Computed values

We ran r²SCAN on cubic Yb3LuPd4 intermetallic (#229) and found that its calculated density is 11.35 g/cm³, its formation energy with respect to competing phases is 17 meV atom⁻¹, its cohesive energy is 4.20 eV atom⁻¹ and its DOS at the Fermi level is 1.62 per eV per atom.

Experimentally, BPO4 (I-4) has a density of 2.802 g/cm³ (high-cristobalite type, X-ray density). We ran r2SCAN+rVV10 on cristobalite-type BPO4 (I-4) and found that its calculated density is 2.85 g/cm³, its formation energy with respect to competing phases is -182 meV atom⁻¹ and its cohesive energy is 6.06 eV atom⁻¹.

We ran r²SCAN on monoclinic magnesium gallium antimonide Mg3GaSb3 (#10) and found that its calculated density is 4.07 g/cm³ and its cohesive energy is 2.59 eV atom⁻¹.

We ran r²SCAN on hexagonal hafnium indium antimonide Hf10In3Sb3 (#189) and found that its calculated density is 11.91 g/cm³, its formation energy with respect to competing phases is 19 meV atom⁻¹, its cohesive energy is 5.31 eV atom⁻¹ and its DOS at the Fermi level is 0.45 per eV per atom.